With Boltzmann equation in PET-MAD, on a structure that the potential relaxed and DFT didn't, with Rb's mass set to 132.9, we obtain for monoclinic Rb₂CuVO₄ (space group No. 12) (temperature: 300, mass of: Rb, mass: 132.9) an average fractional linewidth Γ/ω at room temperature from the ML-potential phonon BTE with a fictitious mass for one atomic species of 17.6 %.
With Boltzmann equation in PET-OMat, on a structure that the potential relaxed and DFT didn't, with Hg's mass set to 112.4, we obtain for cubic Hg₂Ni₃TeO₈ (space group No. 212) (temperature: 300, mass of: Hg, mass: 112.4) an average fractional linewidth Γ/ω at room temperature from the ML-potential phonon BTE with a fictitious mass for one atomic species of 3.95 %, a wave-like tunneling fraction of κ_L at room temperature from the Boltzmann transport equation with a machine learning potential and one element's atomic mass altered of 36.77 %, a Γ_4ph/Γ_total of heat-carrying modes (300 K, MLIP-based BTE, modified mass for one element) of 12.5 % and a phonon mean free path at 50% cumulative lattice thermal conductivity at room temperature (BTE, machine-learning potential, one element's mass changed) of 14.3 nm.